Simulation summary

Crystal & Symmetry & System & Functional & Remark & Result \\
\hline
YMoO$_3$ (100) & Pnma, no. 62 & 5.9-Å-thick slab & r²SCAN & not the ground state; doubtful: the cell's symmetry or starting geometry may have kept it from a lower structure & mean distance to the nearest neighbour 1.988 Å; distance between the film's outermost nuclei 4.541 Å; shortest distance between two atoms 1.833 Å \\
TlInSe (100) & C2/m, no. 12 & 16.2-Å-thick slab & GGA-PBEsol & - & work function 3.53 eV \\
Ti3GaN & P4/mbm & - & GGA-PBEsol & - & density of states within about 0.2 eV of the Fermi level 0.775 states/eV per atom; shear modulus (Hill average) 62.20 GPa; Young's modulus (Hill average) 167.2 GPa; elastic constant C11 289.2 GPa; elastic constant C12 110.5 GPa; elastic constant C13 140.8 GPa \\
Pt$_3$Pd$_7$ & P-1, no. 2 & Pd-site Ag (Ag$_\text{Pd}$) (site 1 of 4), 1 out of 21 & HISS & - & density of states within about 0.4 eV of the Fermi level 0.965 states/eV per atom \\
ZrSnS$_4$ & Pmc2$_1$, no. 26 & - & GW (G₀W₀@r2SCAN) & - & calculated smallest direct gap 1.887 eV \\
BaTiAs$_2$O$_8$ & P-3, no. 147 & O-site N (N$_\text{O}$) (4-fold site), 1 out of 24 & rVV10 & - & net spin moment of the cell 1 μB; largest spin moment on one atom 0.537 μB \\
In$_2$MnZnF$_6$ & Fm-3m, no. 225 & Zn-site Al (Al$_\text{Zn}$), 1 out of 4 & r²SCAN & - & lattice constant a 8.339 Å; mean distance from the doped site to its 6 nearest neighbours 1.839 Å; change in volume per atom -0.253 % \\
La$_3$Al$_2$Sn$_2$ (100) & Immm, no. 71 & 8.8-Å-thick slab & GGA-PBEsol & - & calculated band gap 0.00 eV \\
HfZrBi (001) & Pnma, no. 62 & 14.2-Å-thick slab & HISS+SOC & doubtful: it includes the strain energy of another functional's geometry & surface energy 1.54 J/m2 \\
CoRh$_2$SeS$_3$ & R-3m, no. 166 & - & GGA-PBEsol & - & volume 16.0 Å³/atom \\
CaLaRu$_2$Sn$_2$ & P4mm, no. 99 & Sn-site Bi (Bi$_\text{Sn}$) (site 2 of 2), 1 out of 8 & r²SCAN & - & density of states within about 0.4 eV of the Fermi level 0.554 states/eV per atom \\
Y3CuO6 & P-1 & Lu substituting for Y (6-fold site), 1 in 9 & GGA-PBEsol & - & substitution energy 0.16 eV \\
Y$_4$PtIn$_3$ & P4/mmm, no. 123 & Pt-site Pd (Pd$_\text{Pt}$), 1 out of 4 & r²SCAN & - & substitution energy 0.70 eV \\
Ni$_4$CuAl$_3$ (110) & P4/mmm, no. 123 & 4.1-Å-thick slab & GGA-PBEsol & doubtful & density of states within about 0.2 eV of the Fermi level 0.611 states/eV per atom \\
Ag$_2$Zn$_2$Sn & P4/mbm, no. 127 & - & PET-OMAD-S (machine-learned potential) & - & energy of formation 0.00 eV/atom \\
Ti$_4$Ru$_5$Sn (101) & P4/mmm, no. 123 & 9.0-Å-thick slab & r²SCAN & - & work function 3.68 eV \\
AlB7N4P4 & Cm & - & r2SCAN+D3(BJ) & - & calculated band gap 0.00 eV \\
Ti$_2$Ru & P4/mmm, no. 123 & neutral Ru vacancy (V$_\text{Ru}$), 24-atom cell, Ti-rich growth conditions & AM05 & doubtful: it includes the strain energy of another functional's geometry & defect formation energy 1.68 eV \\
KSr2RuO5 & Immm & (010) surface, 9.1 Å film & SevenNet-l3i5 (machine-learned potential) & not the ground state & surface energy 0.87 J/m2 \\
SrMgAg & Pnma, no. 62 & - & GGA-PBEsol & - & volume 26.8 Å³/atom \\
Nb$_5$WPtAl & Pmm2, no. 25 & - & PET-OMat-S (machine-learned potential) & - & shear modulus (Hill average) 70.98 GPa; Young's modulus (Hill average) 187.8 GPa; highest zone-centre vibration of the computed cell 299.7 cm⁻¹; energy of mixing from W6PtAl and Nb6PtAl in the Pm-3 structure 0.371 meV/atom; Poisson's ratio (Hill average) 0.323; longitudinal speed of sound in a polycrystal 5.101 km/s \\
Hf$_2$NbVN$_4$ & Cm, no. 8 & - & PET-OMat-S (machine-learned potential) & without LO-TO splitting & top optical phonon 646 cm-1 \\
TiNi3Ge2 & P63/mmc & Mn substituting for Ti, 1 in 6 & r2SCAN+rVV10 & - & density of states within about 0.4 eV of the Fermi level 0.655 states/eV per atom; spin polarisation near the Fermi level -3.92 %; net spin moment of the cell 4.627 μB; largest spin moment on one atom 3.985 μB \\
CmPd$_3$ & - & (111)-oriented slab, thickness ≈ 7 Å, Pb substituted for the outermost Cm & GGA-PBEsol & doubtful & density of states within about 0.2 eV of the Fermi level 0.444 states/eV per atom \\
Y$_3$PtAl$_3$Si$_2$ & P-62m, no. 189 & neutral Y self-interstitial (Y$_\text{i}$), 27-site supercell & HSE & - & density of states within about 0.4 eV of the Fermi level 0.324 states/eV per atom \\
Ta8Nb3 & C2/m & (110) surface, 8.9 Å film & r²SCAN & - & work function 4.10 eV \\
Pd$_4$Ni & R-3m, no. 166 & neutral Ni vacancy (V$_\text{Ni}$), 35-site supercell & r²SCAN & - & mean outward shift of the defect site's first shell of neighbours -0.011 Å; largest shift of a host atom 0.050 Å \\
InMnGaF$_6$ (11-20) & P312, no. 149 & 8.1-Å-thick slab & HISS & - & ionization energy 7.38 eV \\
BaZn$_2$InSn (100) & P4/nmm, no. 129 & 7.0-Å-thick slab & r²SCAN & - & mean distance to the nearest neighbour 2.881 Å; distance between the film's outermost nuclei 5.147 Å; shortest distance between two atoms 2.641 Å \\
Ti$_3$ZrO$_8$ & I-42m, no. 121 & - & GGA-PBEsol & - & volume 10.1 Å³/atom \\
Fe$_5$Co & P-3m1, no. 164 & Fe-site Zn (Zn$_\text{Fe}$) (site 2 of 5), 10% Zn-doped & HSEsol & - & spin polarisation near the Fermi level -57.95 %; net spin moment of the cell 29.82 μB; largest spin moment on one atom 3.070 μB \\
Sr$_3$Cu$_2$Fe$_2$As$_4$ & P-3m1, no. 164 & - & BEEF-vdW & - & density of states within about 0.4 eV of the Fermi level 0.501 states/eV per atom; spin polarisation near the Fermi level -30.41 %; largest spin moment on one atom 2.732 μB \\